Simulation summary

hafnium oxide (HfO₂) (P4₂/nmc) was studied in DFT (r2SCAN) (remark: without LO-TO splitting), where its top zone-centre optical mode equals 688 1/cm. When HfO2 (monoclinic, P21/c) is measured, the highest zone-centre phonon is 774 cm⁻¹ (highest Raman-active mode, Raman spectroscopy).
Within MACE-MPA-0 (machine-learned potential), cobalt diantimonide (CoSb₂) (I4/mcm) (remark: without LO-TO splitting) is found to have a top zone-centre optical mode of 147 1/cm.
AuCuGa₂O₄ (P6̄m2) (at 4 GPa) was studied in hybrid DFT (HSE06) (remark: without LO-TO splitting), where its top zone-centre optical mode equals 770 1/cm.
Within DFT-PBEsol, MgZrTeO₆ (P312) (+3% biaxial strain in the (11-20) plane, other dimensions held) (remark: without LO-TO splitting) is found to have a top zone-centre optical mode of 634 1/cm.